Simulation summary

According to DFT (r2SCAN), Na3SBr in Pm-3m, No. 221 has an average volume per atom of 28.4 Å^3/atom.
At the anisotropic Eliashberg theory in r²SCAN level, Pd2AgCd in I4/mmm shows a r2SCAN superconducting critical temperature from the anisotropic Eliashberg equations of 0.0 K.